Calculated properties

Ru2PtAgAl (I4mm), +1.5% uniaxial strain along [110]; WC; average volume per atom 14.6 Å³/atom
Fe3Co2 (P4/mmm); SevenNet-l3i5 (machine-learned potential); average volume per atom 11.7 Å³/atom